Computed values

compound & space group & case & measured & functional & theoretical E$_{gap}$ [eV] \\
\hline
Cl$_{2}$Cs & C2/m, #12 & - & - & PBEsol & 2.53 \\
AlNi$_{3}$ & Pmmn, #59 & (100) slab, 4.0 Å slab & bulk AlNi3 (phase not stated): band gap = 0 eV (metallic, no gap) & HSE12s & 0.00 \\
MgGa2SiN4 & I-42m & (100) surface, 11.4 Å film & - & HSE06 & 1.07 \\
AlPt$_{5}$Zn$_{2}$ & Pbam, #55 & - & - & HSE06 & 0.00 \\